According to RPBE//rev-vdW-DF2, CH₃O adsorbed on the Ir (100) facet (remark: the same calculation in rev-vdW-DF2 missed its lab check) has a reaction energy to form it from the gases CH₄, H₂O and H₂ of 1.40 eV.

At the r²SCAN level, an In atom (bonded to 6 O; to 5 O without the defect; 2.53 Å from the defect) at interstitial H (charge +1; as a hydroxyl; nearest metals In at 2.5 Å, In at 2.5 Å, In at 2.8 Å, In at 3.0 Å and In at 3.1 Å) in amorphous In-Ga oxide (In:Ga = 2:1) (remark: not checked against measurements; a learned potential made the glass; without the cell's charged background, about 0.2 eV higher per unit of positive charge; with the core hole its sign may differ) shows an initial-state ΔBE(In 1s) vs. the In mean in the defect-free film of 0.40 eV and a ΔE_B(In 1s, initial state) with respect to the same site in the defect-free cell of 0.37 eV.

According to HSE06, an interstitial H atom near the interface of HfO₂ with GaAs(110) (1.9 Å into the GaAs from interface 2, the lower (110) face of GaAs against HfO2, bonded to 1 As + 1 Ga at charge +1, bonded to 1 Ga at charge -1) (remark: one site in one model) has a total spin magnetization in charge state 0 of 1 μB, a closest-neighbor bond length of the H atom, to Ga, charge state 0 of 1.697 Å, an IAO atomic charge of H for the defect in charge state 0 of -0.08 e and a largest Hirshfeld atomic magnetic moment, on As, in charge state 0 of 0.32 μB.

According to r²SCAN, an O atom (bonded to 1 Ga and 3 Zn; 3.31 Å from the defect) at an O vacancy with one H 2.4 Å away (charge -1; as H on metal; the missing O was bonded to 2 Ga and 1 Zn; the metals nearest to the vacant site are Zn at 1.4 Å, Ga at 1.4 Å, Ga at 2.0 Å, Zn at 3.4 Å and Zn at 3.7 Å) in InGaZnO₄ quenched into the amorphous state at 3 K ps⁻¹ (remark: not checked against measurements; a learned potential made the glass; it may ionize in a larger cell; metals trap two of the electrons, and in HSE06 such forms are almost never as stable as charge +1; without the cell's charged background, about 0.2 eV higher per unit of positive charge; with the core hole its sign may differ) has an initial-state ΔBE(O 1s) vs. the O mean in the defect-free film of 0.15 eV and a ΔE_B(O 1s, initial state) with respect to the same site in the defect-free cell of -0.18 eV.